DFT results

Task: estimate the rev-vdW-DF2 result for hexagonal ordered In0.5Ga0.5S (#187).
Answer: volume 24.0 Å³ per atom